crystal  system  method  remark  ETS − EIS, with the adsorbed state as initial state (IS) [eV]  TS energy relative to separated reactants [eV]
Si(100)-2×1:H, with a single H on every dimer atom  reaction Si-H* + TiBr4 → Si-Br* + TiHBr3, lateral cell area: 1.18 nm²  r²SCAN+rVV10  this method missed its lab check on barriers  1.06  0.67
methylated amorphous SiO2 (a model of SiOCH), with 2.8 Si-CH3 and 1.4 OH per nm², carrying the product of O-H* + Ru(tmm)(CO)3 → O-Ru(CO)3(tmm·H)*  reaction Ru(CO)3(tmm·H)* + H2 → Ru(CO)2(tmm·H)(H2)* + CO, 1.45 nm² cell  ωB97M-V//r²SCAN+rVV10  not checked against measurements; a lower path may exist; one patch of a glass that a learned potential made; the precursor's own reaction is doubtful; the slab may have a lower form  1.54  1.46